TaC2 (P6/mmm) | LDA+SOC | density of states within about 0.2 eV of the Fermi level 0.470 states/eV per atom | mean Fermi velocity 7.465 10⁵ m/s
orthorhombic RhInCu₂ (Pmm2), cell parameters taken from RhAgCu₂ | PBEsol | density of states within about 0.2 eV of the Fermi level 0.484 states/eV per atom | shear modulus (Hill average) 66.98 GPa | Young's modulus (Hill average) 181.7 GPa | Poisson's ratio (Hill average) 0.356 | longitudinal speed of sound in a polycrystal 5.282 km/s | transverse speed of sound in a polycrystal 2.497 km/s
ZrSnPtSe6 (P3m1), +2% biaxial strain in the (0001) plane | LDA | density of states within about 0.2 eV of the Fermi level 0.189 states/eV per atom | energy relative to the unstrained cell 7.852 meV/atom | mean in-plane stress, positive in tension 2.774 GPa
orthorhombic ordered Mg₀.₂₅Cd₀.₇₅S₀.₇₅Se₀.₂₅ (Pmmm), under biaxial strain of +1.5% in the (100) plane, other dimensions fixed | PBEsol | density of states within about 0.2 eV of the Fermi level 0.081 states/eV per atom | energy relative to the unstrained cell 4.350 meV/atom | mean in-plane stress, positive in tension 2.543 GPa
CoGe2 (C2/m), +1% biaxial strain in the (001) plane | LDA | density of states within about 0.2 eV of the Fermi level 0.525 states/eV per atom
hexagonal PrPtPdIn (P6₃mc) | r2SCAN+SOC | density of states within about 0.2 eV of the Fermi level 1.415 states/eV per atom | largest spin moment on one atom 1.985 μB | largest orbital moment on one atom, in size 0.482 μB
hexagonal manganese(II) sulfide (MnS) (P6₃/mmc) | LDA | density of states within about 0.2 eV of the Fermi level 0.496 states/eV per atom | mean Fermi velocity 2.324 10⁵ m/s | largest spin moment on one atom 2.595 μB [expt.: MnS (α, Fm-3m): ordered moment 5 μB (for Mn, 4.2 K)]
orthorhombic Sr₄AuZn₃ (Pmm2) | vdW-DF-C09 | density of states within about 0.2 eV of the Fermi level 0.746 states/eV per atom
trigonal Ni₇Cu₂ (P-31m) | v2-sregTM | density of states within about 0.2 eV of the Fermi level 1.156 states/eV per atom | spin polarisation near the Fermi level -71.39 % | largest spin moment on one atom 0.599 μB
orthorhombic Zr₃AlS (Cmcm) | LDA | density of states within about 0.2 eV of the Fermi level 0.795 states/eV per atom
rhombohedral Pb₂SnZnTe₄ (R-3m) | PBEsol | density of states within about 0.2 eV of the Fermi level 0.091 states/eV per atom
trigonal Mg₂Y₃Al (P-3m1) | WC | density of states within about 0.2 eV of the Fermi level 0.994 states/eV per atom | shear modulus (Hill average) 29.50 GPa | Young's modulus (Hill average) 74.34 GPa | elastic constant C11 109.3 GPa | elastic constant C12 30.83 GPa | elastic constant C13 16.13 GPa
monoclinic Ta₂Mo₄C₃ (C2/m), ordering with C2/m symmetry, 50% of pairs unlike | N12 | density of states within about 0.2 eV of the Fermi level 0.439 states/eV per atom
tetragonal Ni₃FeS₄ (I-42m) | PBEsol | density of states within about 0.2 eV of the Fermi level 0.905 states/eV per atom
rock-salt ZrS (Fm-3m) | r2SCAN (remark: doubtful) | density of states within about 0.2 eV of the Fermi level 0.678 states/eV per atom
orthorhombic Ni₅Sn (Cmmm) | LDA | density of states within about 0.2 eV of the Fermi level 1.442 states/eV per atom
Zr2TiMoN4 (P2/m) | PBEsol | density of states within about 0.2 eV of the Fermi level 0.347 states/eV per atom
cubic AsTe (Fm-3m), -0.5% axial strain in the [001] direction | OFR2 | density of states within about 0.2 eV of the Fermi level 0.497 states/eV per atom | mean Fermi velocity 15.31 10⁵ m/s | energy relative to the unstrained cell 0.272 meV/atom | uniaxial stress, positive in tension -0.719 GPa
monoclinic Zr₄Pt₂NiPd (Pm), biaxially strained by +1.6% in the (001) plane | rev-vdW-DF2 | density of states within about 0.2 eV of the Fermi level 0.811 states/eV per atom
tetragonal sulfur (S) (I4/mmm) | r2SCAN+D3(BJ) | density of states within about 0.2 eV of the Fermi level 0.314 states/eV per atom | mean Fermi velocity 9.167 10⁵ m/s | shear modulus (Hill average) 12.62 GPa | Young's modulus (Hill average) 32.69 GPa | elastic constant C11 101.3 GPa | elastic constant C12 -0.91 GPa [expt.: S (Fddd): Young's modulus 19.5 GPa; S (orthorhombic, Fddd): shear modulus 5.3 GPa (single crystal, 298 K, isotropic aggregate value)]
GeSiC (P-3m1) | r2SCAN+rVV10 | density of states within about 0.2 eV of the Fermi level 0.164 states/eV per atom
NiAs-type molybdenum mononitride, under +5.4% shear between [11-20] and [1-100] | r2SCAN | density of states within about 0.2 eV of the Fermi level 0.472 states/eV per atom | mean Fermi velocity 6.895 10⁵ m/s | energy relative to the unstrained cell 16.66 meV/atom | shear stress 10.18 GPa
tetragonal MgAu₈ (I4/mmm) | PBEsol | density of states within about 0.2 eV of the Fermi level 0.319 states/eV per atom
rhombohedral Nb₃CrC₃ (R3m), biaxially strained by +0.75% in the (0001) plane | PBEsol | density of states within about 0.2 eV of the Fermi level 0.326 states/eV per atom | energy relative to the unstrained cell 2.274 meV/atom | mean in-plane stress, positive in tension 4.258 GPa